Computed values

According to r2SCAN, Sc2Cu5Ga3 (R-3m) has a density of 6.96 g/cm^3, an energy above the convex hull of competing phases of 36 meV atom⁻¹, an atomisation energy per atom of 3.95 eV atom⁻¹ and an electronic DOS g(EF) of 0.44 per eV per atom.

According to r2SCAN, Sc3CoSb2 (Pnma, #62) has a density of 5.69 g/cm^3, an energy above the convex hull of competing phases of 55 meV atom⁻¹, an atomisation energy per atom of 4.46 eV atom⁻¹ and an electronic DOS g(EF) of 0.45 per eV per atom.

According to HSE06+D3, Cu7FeV8O32 (C2/m, #12) has a density of 4.68 g/cm^3 and an energy above the convex hull of competing phases of 175 meV atom⁻¹.

At the r2SCAN level, high-BaSi2O5 shows a density of 3.72 g/cm^3, an energy above the convex hull of competing phases of -3 meV atom⁻¹ and an atomisation energy per atom of 6.37 eV atom⁻¹. In experiments on BaSi2O5 (orthorhombic, Pnma), the density is 3.7 g/cm³ (298 K).

At the r2SCAN level, double perovskite Ca3WO6 shows a density of 5.18 g/cm^3, an energy above the convex hull of competing phases of 9 meV atom⁻¹ and an atomisation energy per atom of 6.18 eV atom⁻¹.

According to r2SCAN+rVV10, SbAsTeSe2 (R3m) has a density of 5.97 g/cm^3, an energy above the convex hull of competing phases of 6 meV atom⁻¹ and an atomisation energy per atom of 2.92 eV atom⁻¹.

According to r2SCAN+U, Ba7SrNi8F32 (P1, #1) has a density of 5.09 g/cm^3 and an energy above the convex hull of competing phases of 7 meV atom⁻¹.

At the r2SCAN level, LaNi4Sb3O12 (P1) shows a density of 6.68 g/cm^3, an energy above the convex hull of competing phases of 95 meV atom⁻¹ and an atomisation energy per atom of 4.82 eV atom⁻¹.

At the r2SCAN level, ErAsSe (Pnma, #62) shows a density of 8.18 g/cm^3, an energy above the convex hull of competing phases of -27 meV atom⁻¹ and an electronic DOS g(EF) of 0.01 per eV per atom.

According to r2SCAN, Sc3UN4 (I4/mmm, #139) has a density of 7.26 g/cm^3, an energy above the convex hull of competing phases of 47 meV atom⁻¹, an atomisation energy per atom of 6.55 eV atom⁻¹ and an electronic DOS g(EF) of 0.45 per eV per atom.

According to r2SCAN, GdNbO4 (C2/c, #15) has a density of 6.85 g/cm^3, an energy above the convex hull of competing phases of -113 meV atom⁻¹ and an atomisation energy per atom of 7.05 eV atom⁻¹.

At the r2SCAN level, LaMg3Rh (P21/m) shows a density of 4.48 g/cm^3, an energy above the convex hull of competing phases of 24 meV atom⁻¹, an atomisation energy per atom of 3.27 eV atom⁻¹ and an electronic DOS g(EF) of 0.45 per eV per atom.

At the r2SCAN level, Na2Zn2Se3 (C2/c) shows a density of 4.22 g/cm^3, an energy above the convex hull of competing phases of 4 meV atom⁻¹ and an atomisation energy per atom of 2.85 eV atom⁻¹.

According to rev-vdW-DF2, EuGe2-type CaSi2 has a density of 2.52 g/cm^3, an energy above the convex hull of competing phases of 17 meV atom⁻¹ and an electronic DOS g(EF) of 0.17 per eV per atom. Experimentally, CaSi2 (C12, R-3m) has a density of 2.5 g/cm³.

At the r2SCAN level, Ge5Te6 (R-3m, #166) shows a density of 6.13 g/cm^3, an energy above the convex hull of competing phases of 43 meV atom⁻¹, an atomisation energy per atom of 3.02 eV atom⁻¹ and an electronic DOS g(EF) of 0.53 per eV per atom.

At the r2SCAN level, NbMo5 (Cmmm) shows a density of 9.91 g/cm^3, an energy above the convex hull of competing phases of 0 meV atom⁻¹, an atomisation energy per atom of 5.81 eV atom⁻¹ and an electronic DOS g(EF) of 0.49 per eV per atom.

According to r2SCAN+rVV10, Suzuki-type Na6MgCl8 has a density of 2.18 g/cm^3, an energy above the convex hull of competing phases of -1 meV atom⁻¹ and an atomisation energy per atom of 3.44 eV atom⁻¹.

At the r2SCAN+rVV10 level, InCrO3 (Pnma) shows a density of 6.85 g/cm^3, an energy above the convex hull of competing phases of 33 meV atom⁻¹ and an atomisation energy per atom of 5.14 eV atom⁻¹.

According to r2SCAN, MnP-type VAs (Pnma, #62) (spin polarization neglected) has a density of 6.90 g/cm^3, an atomisation energy per atom of 4.34 eV atom⁻¹ and an electronic DOS g(EF) of 0.407 per eV per atom. Experimentally, VAs (Pnma) has a density of 6.28 g/cm³.

According to PBEsol, La5CuBi3 (P63/mcm) has a density of 8.52 g/cm^3, an energy above the convex hull of competing phases of 6 meV atom⁻¹ and an electronic DOS g(EF) of 1.23 per eV per atom.

According to r2SCAN, CePd2Ga2 (P4/nmm) has a density of 8.50 g/cm^3, an energy above the convex hull of competing phases of -7 meV atom⁻¹, an atomisation energy per atom of 4.40 eV atom⁻¹ and an electronic DOS g(EF) of 0.68 per eV per atom.

According to r2SCAN, NaMg3Al8 (P3m1, #156) has a density of 2.29 g/cm^3, an energy above the convex hull of competing phases of 17 meV atom⁻¹, an atomisation energy per atom of 2.90 eV atom⁻¹ and an electronic DOS g(EF) of 0.43 per eV per atom.

At the r2SCAN+D4 level, AlAsO3 (R-3, #148) shows a density of 4.02 g/cm^3 and an energy above the convex hull of competing phases of 2 meV atom⁻¹.

According to r2SCAN+rVV10, Cs3Ag2Hg7 (I4/mmm, #139) has a density of 7.68 g/cm^3, an energy above the convex hull of competing phases of 114 meV atom⁻¹, an atomisation energy per atom of 1.27 eV atom⁻¹ and an electronic DOS g(EF) of 0.57 per eV per atom.